Calculated properties

Calculations on Nb4GeC2Sb in P-6m2 with r2SCAN+SOC yield an electronic density of states near the Fermi level (within about 0.2 eV) of 0.500 states/eV per atom.
With vdW-DF-cx, we obtain for C11b Cr2Al in I4/mmm an electronic density of states near the Fermi level (within about 0.4 eV) of 0.782 states/eV per atom.
With HSE, we obtain for P substituting for Te in La5InTe4 in I4/m (1 in 16) (remark: doubtful: it includes the strain energy of another functional's geometry) a substitutional energy of 0.09 eV.
Calculations on S_i^0 in LaAuS2 in Pmma (32-atom supercell) with HSE yield a calculated width of the largest electronic gap close to EF of 0.868 eV and a calculated gap between the highest occupied and lowest unoccupied levels of 0.868 eV.
With r2SCAN+SOC, we obtain for Y2Au2Hg3 in C2/m an electronic density of states near the Fermi level (within about 0.4 eV) of 0.513 states/eV per atom.
With SCAN, we obtain for Mo_Ru^0 in Mo3Ru in Pm-3n (32-atom supercell) an electronic density of states near the Fermi level (within about 0.4 eV) of 0.949 states/eV per atom.
Calculations on Mo5Ru8Co in Cm with HSE yield an electronic density of states near the Fermi level (within about 0.4 eV) of 0.742 states/eV per atom.
Calculations on Mo_Ta in TaAu5 in Amm2 (sublattice concentration 1/6) with r²SCAN yield a substitutional energy of 0.85 eV.